formula, case, theory, remark, total energy relative to AbA Bc stacking [meV per unit cell], perpendicular distance between facing atomic planes of neighbouring layers [angstrom], potential step ΔV (upper minus lower vacuum) [mV]
bilayer of boron phosphide on MoSSe (Se-Mo-S from the bottom) midway between AbA Bc and AbA Ca stacking, "anion positions in capital letters, lowest plane first, strained to remove the lattice mismatch", r²SCAN+rVV10, not checked against measurements, 23.49, 3.511, -564.5